First-principles data

rVV10 gives N2SeS2O2 (C2/c) (at 0.5 GPa) (remark: without LO-TO splitting) a highest optical phonon frequency at Γ of 1119 1/cm.